{"compound": "(101)-oriented alpha-cristobalite SiO2 with 4.9 Q3 Si-OH surface sites per nm²", "system": "band of the symmetric Ir-C stretch of CH bonded to two C and Ir (mixed with the skeletal bend at CH bonded to two C and Ir; one mode per cell) at the reacting site after the step O-H* + Ir(EtCp)(cod) → O-Ir(cod)* + EtCpH (cod = 1,5-cyclooctadiene), 1.6 nm² cell", "method": "r2SCAN+rVV10", "remark": "not checked against measurements; the product may have lower forms", "IR band intensity per simulation cell (electric field along the surface normal) [km/mol]": 1.2}